ordered Mg0.25Zn0.75Se (P-43m), vanadium incorporated on the Zn sublattice, ordered phase of the alloy
functional: HSE06
V–Se nearest-neighbour bond length for charge +1: 2.44 angstrom
V off-site displacement, q = +1: 0.01 angstrom
V–Se nearest-neighbour bond length for charge 0: 2.53 angstrom
V off-site displacement, q = 0: 0.13 angstrom